Calculated properties

Nb3Au2 (space group No. 139) | rev-vdW-DF2 | density of states N(E) averaged over approximately EF ± 0.4 eV 0.671 states/eV per atom
CaPt4Si2 (space group P42/mnm), Na substituting for Ca, 1 in 4 | HSE12 | density of states N(E) averaged over approximately EF ± 0.4 eV 0.267 states/eV per atom
YZrPSe (space group R3m), neutral P vacancy, 28-atom cell | BLYP | density of states N(E) averaged over approximately EF ± 0.4 eV 0.503 states/eV per atom
Fe5Co2Ni (space group No. 160), silver at the iron position (site 2 of 5), sublattice concentration 1/20 | PBEsol | density of states N(E) averaged over approximately EF ± 0.4 eV 0.983 states/eV per atom | electron spin polarization in an energy window around EF -47.82 % | net spin magnetisation per cell 65.46 μB | largest local spin magnetic moment μ_spin 2.679 μB
ScPtIn2 (space group No. 12) | PBEsol | density of states N(E) averaged over approximately EF ± 0.4 eV 0.548 states/eV per atom
Pd2Ge (space group No. 157), manganese at the germanium position (site 1 of 2), sublattice concentration 1/9 | OFR2 | density of states N(E) averaged over approximately EF ± 0.4 eV 0.328 states/eV per atom | electron spin polarization in an energy window around EF 9.47 % | net spin magnetisation per cell 4.765 μB | largest local spin magnetic moment μ_spin 4.033 μB
D019 MoIr3, yttrium at the iridium position, sublattice concentration 1/18 | HISS | density of states N(E) averaged over approximately EF ± 0.4 eV 0.488 states/eV per atom
Hf4NbW3C6 (space group No. 1) | PBEsol | density of states N(E) averaged over approximately EF ± 0.4 eV 0.367 states/eV per atom | ΔE_mix vs. C2/m Hf2W2C3 and C2/m Hf2Nb2C3 -1.163 meV/atom
AlNbCN (space group No. 156), boron at the carbon position, sublattice concentration 1/9 | PBEsol (remark: doubtful: this method may have relaxed the cell to another structure than the given one) | density of states N(E) averaged over approximately EF ± 0.4 eV 0.466 states/eV per atom
SrRuP (space group No. 129) | HSE06 | density of states N(E) averaged over approximately EF ± 0.4 eV 0.393 states/eV per atom
WCo (space group No. 194) | r²SCAN | density of states N(E) averaged over approximately EF ± 0.4 eV 0.840 states/eV per atom
CsPd2F5 (space group No. 15), neutral fluorine vacancy (site 2 of 2), supercell of 32 atoms | r²SCAN | density of states N(E) averaged over approximately EF ± 0.4 eV 0.305 states/eV per atom
Co3Pd4Ni (space group P-6m2) | HSEsol | density of states N(E) averaged over approximately EF ± 0.4 eV 0.412 states/eV per atom | electron spin polarization in an energy window around EF -47.21 % | largest local spin magnetic moment μ_spin 2.353 μB
Pt2Cu13 (space group P-1) | r2SCAN+SOC | density of states N(E) averaged over approximately EF ± 0.4 eV 0.322 states/eV per atom
YFe4Ni8 (space group No. 12) | PBEsol (remark: doubtful: it relaxed to a cell whose proportions differ from the given one's by over 8%) | density of states N(E) averaged over approximately EF ± 0.4 eV 1.100 states/eV per atom | electron spin polarization in an energy window around EF -44.54 % | largest local spin magnetic moment μ_spin 2.343 μB
Y2Sc4Sn3O2 (space group I4/mmm) | vdW-DF2 | density of states N(E) averaged over approximately EF ± 0.4 eV 0.555 states/eV per atom